Calculated properties

(211) Ir3Ti4W surface (Im-3m) by PBEsol -> E_surf 2.73 J m-2
(101) O4S2Sc4Se surface (Amm2) by r2SCAN (remark: may be polar) -> E_surf 0.79 J m-2
(122) AsCdInS surface (Pmn21) by r2SCAN -> E_surf 0.51 J m-2
(010) La3SSb2 surface (Fddd) by r2SCAN+rVV10 -> E_surf 0.67 J m-2
(01-1) Ca3Fe2O12Re2 surface (P1) by r2SCAN -> E_surf 0.91 J m-2
(105) Al2Ti3 surface (I4/mmm) by r2SCAN -> E_surf 1.76 J m-2
(11-3) CNbTi2 surface (C2/m) by r2SCAN -> E_surf 2.10 J m-2
(111) pyrochlore O7Sn2Tm2 surface by r2SCAN (remark: may be polar) -> E_surf 1.59 J m-2
(061) Ge2Sc surface (Cmcm) by r2SCAN -> E_surf 1.01 J m-2
(011) BeK2O2 surface (P21/c) by r2SCAN -> E_surf 0.33 J m-2
In5S5Cl (P21/m), (100) surface by r2SCAN -> E_surf 0.37 J m-2
(10-3) HfSe3 surface (P21/m) by r2SCAN+rVV10 -> E_surf 0.33 J m-2
(001) O4ScY surface (Cm) by r2SCAN (remark: may be polar) -> E_surf 1.46 J m-2
(111) AgLa4Te3 surface (P2/c) by r2SCAN+rVV10 -> E_surf 0.82 J m-2
(010) HfNTi surface (Cmmm) by r2SCAN -> E_surf 2.53 J m-2
YCu2Ge2 (I4/mmm), (116) surface by r2SCAN -> E_surf 1.22 J m-2
ferrite (Fe), (310) slab by r2SCAN -> E_surf 2.48 J m-2; vs measured: Fe (Im-3m): mean surface energy = 2.1 J/m² (generally measured just below the melting point)
(110) CaCd3Se4 surface (I-42m) by r2SCAN+rVV10 -> E_surf 0.50 J m-2
L10 MnGa (P4/mmm), (201) surface by r2SCAN -> E_surf 1.39 J m-2
(20-25) CdGa4SSb4 surface (R3m) by r2SCAN+rVV10 -> E_surf 0.73 J m-2
(121) spinel CuInS4Sn surface (Imma) by r2SCAN+rVV10 -> E_surf 0.63 J m-2
(10-14) Ag2Li2Sb2Sr surface (R-3m) by r2SCAN -> E_surf 0.58 J m-2
(10-12) C14 Cr2Ta surface, no spin by r2SCAN -> E_surf 3.52 J m-2
(10-12) MoRu7 surface (P-6m2) by r2SCAN -> E_surf 3.17 J m-2
(131) Ga3Ni4Sc2 surface (Cmce), no spin by r2SCAN -> E_surf 1.68 J m-2
(100) GaLiMo2O8 surface (P-1) by r2SCAN -> E_surf 0.37 J m-2
Y6Ir5 (Immm), (100) surface by r2SCAN+rVV10 -> E_surf 1.67 J m-2
Rb2Cd3SnP4 (Cm), (111) surface by r2SCAN -> E_surf 0.34 J m-2
(103) AgGaTe3Zn surface (I-42d) by r2SCAN+rVV10 -> E_surf 0.46 J m-2
(100) As3Ga3In2S3 surface (Pmm2) by r2SCAN -> E_surf 0.57 J m-2
(311) O4Rh2Zn surface (Fd-3m) by r2SCAN+rVV10 -> E_surf 2.12 J m-2
α-AlF3 (R-3c), (11-20) surface by r2SCAN -> E_surf 1.12 J m-2